First-principles data

[r²SCAN] θ-Al2O3 (C2/m), F on O's site next to Mg on Al's site, in its lowest form at each charge (remark: not checked against measurements): relaxation volume in charge state -2 with the Fermi level at the valence band maximum = 10.3 Å3, defect relaxation volume in charge state -2 at EF = E_CBM = -4.1 Å3, rate of change of the formation energy with equibiaxial tensile strain in (001), charge -2, Fermi level at the top of the valence band = -130 meV/%, dE_f/dε (uniaxial stress ∥ [100], tensile ε > 0, q = -2, EF = E_VBM) = -24 meV/%